Computed values

[rev-vdW-DF2] Co4Cu7Si in #215 (remark: doubtful: it includes the strain energy of another functional's geometry): formation energy = 0.52 eV/atom
[PET-OMAD-S (machine-learned potential)] TaSn2S3Se3 in #8, 2D sheet, 1 layer (remark: doubtful: it includes the strain energy of another functional's geometry): formation energy = -0.53 eV/atom
[PBEsol] TiSi3O8 in #156: formation energy = -2.86 eV/atom
[MACE-MPA-0 (machine-learned potential)] rock-salt AgCl in Fm-3m: formation energy = -0.53 eV/atom; vs experimental value: formation enthalpy -127 kJ/mol (cubic, 298 K)